{"formula": "H2ICl2", "sg": "C2/c", "xc": "r2SCAN+rVV10", "perceptual lightness L*": 30, "color coordinate a*": 8, "yellowness (b*)": -12, "C*": 15}